Calculated properties

At the DFT-PBEsol level, Ga5BN4P2 (P3m1) (on the lattice of Ga5BN4As2) shows an electronic density of states near the Fermi level (within about 0.4 eV) of 0.058 states/eV per atom. According to DFT-PBEsol, FO₇Sb₃ (Cmmm, orthorhombic) has an electronic density of states near the Fermi level (within about 0.4 eV) of 0.095 states/eV per atom.